Task: estimate the HSE06 result for rhombohedral Cu2Cr3GeS8 [R-3m].
Answer: computed bandgap energy 0.00 eV

Q: What does r2SCAN with spin–orbit coupling give for NH4Mg(HSO4)(SO4)·2H2O [P-1]?
A: The valence-band spin splitting Δ_v is 0.00 meV, the α (VB spin splitting) is 0.00 eV Å, the spin splitting Δ_CB is 0.00 meV and the linear spin-splitting coefficient of the conduction band is 0.00 eV Å.

Q: What does r2SCAN give for cubic Ba4YCu3O9 [Pm-3n]?
A: The optical absorption per unit volume of a small spherical particle in water between 400 and 700 nm is 4.8 μm²/μm³ and the optical absorption per unit volume of a small spherical particle in water between 700 and 1350 nm is 21 μm²/μm³.

Task: estimate the r2SCAN result for cubic Laves phase LaPt2.
Answer: density of states at the Fermi energy including spin-orbit interaction 0.34 per eV per atom and binding energy per atom relative to free atoms (SOC included) 5.85 eV/atom